First-principles data

PET-OMat-S (machine-learned potential) run on Hf4PtCd [C2/m, No. 12] finished: lowest optical phonon at the zone centre (negative if imaginary) = 23.41 cm⁻¹
HSE06@PBE run on WSSe [R3m, No. 160], two-dimensional (2D) nanosheet, 3-layer-thick film (remark: doubtful) finished: electron affinity = 4.81 eV
PBEsol run on MoRu3 [P6_3/mmc, No. 194], neutral ruthenium-site vacancy, supercell of 24 atoms, under molybdenum-rich conditions (remark: doubtful: it includes the strain energy of another functional's geometry) finished: formation energy = 2.95 eV
PBE run on PtPdSi2 [P2_1/m, No. 11] finished: lowest optical phonon at the zone centre (negative if imaginary) = 57.56 cm⁻¹
LDA run on Ca2AsCl [P3m1, No. 156] (remark: doubtful) finished: hole mass (harmonic mean over directions) = 0.993 m_e
revPBE run on Hf3GeO8 [P-43m, No. 215], yttrium replacing hafnium, 1 out of 6 (remark: doubtful) finished: net spin moment of the cell = 1 μB
PBEsol run on GeSb2Se4 [R-3m, No. 166] finished: density of states within about 0.4 eV of the Fermi level = 0.418 states/eV per atom
PBE run on ZrTiSi2 [Pmn21], (100) surface, 7.5 Å film finished: surface energy = 1.83 J/m²